Calculated properties

1. TiIrCoAl (F-43m), at 4 GPa: HSE06 (remark: without LO-TO splitting) highest-frequency Γ mode without LO–TO splitting 335 cm-1
2. SrCu2S2 (I4/mmm): r2SCAN calculated minimum direct band gap 1.432 eV
3. wurtzite indium arsenide, under uniaxial strain of +2% in the [11-20] direction, other dimensions fixed: GFN1-xTB (tight binding) E(ε) − E(0) 2.510 meV per atom, uniaxial stress (tension positive) 1.410 GPa
4. La2Cu2GeSn (P-6m2): PET-OMat-S (machine-learned potential) volume 23.6 Å3/atom
5. Ag2HgGeS2Te2 (Fmm2): PBEsol volume 26.7 Å3/atom
6. Cu2InBTe2Se2 (P1): PBEsol formation enthalpy -0.11 eV per atom
7. Mg2NiAg (Fm-3m): r2SCAN second-order elastic constant C44 59.65 GPa, Poisson's ratio (Hill) 0.322, longitudinal sound speed in the polycrystalline material 4.775 km s⁻¹, transverse acoustic velocity vT in polycrystalline form 2.446 km s⁻¹, elastic Debye temperature θD 325.0 K
8. Ra4AsP3H4 (R3m): r2SCAN lowest zone-center optical phonon frequency (negative if imaginary) 42.79 cm-1
9. Cd4ZnSTe4 (Cm): HSE06 calculated energy band gap 1.49 eV
10. α-VIr (Cmmm): HSE06 calculated energy band gap 0.00 eV
11. Ba2CaB2Se4S2 (P-1): SevenNet-l3i5+D3(BJ) (machine-learned potential) transverse acoustic velocity vT in polycrystalline form 1.823 km s⁻¹, elastic Debye temperature θD 205.9 K
12. Li2ScRhO4 (P2/m): TASK mh* (harmonic average over directions) 2.053 mₑ
13. MgBeCd4Se2Te4 (C2), +2% uniaxial strain along [010]: PBE0 calculated minimum direct band gap 2.321 eV
14. PdNiGe (P4/nmm), uniaxial strain ε = +0.5% along [110]: r2SCAN volume 13.5 Å3/atom
15. TaV5C3 (R3): PET-MAD-S 1.6 (machine-learned potential) volume 11.3 Å3/atom
16. Zn2GaAl3O8 (R-3m), +2.4% (0001) biaxial strain: r2SCAN+D4 E(ε) − E(0) 14.42 meV per atom, ⟨σ∥⟩ (tension positive) 9.744 GPa